First-principles data

We ran r²SCAN on Ba3 La1 O12 Ti4 (P6₃/mmc, No. 194) and found that its E_form is -3.44 eV/atom.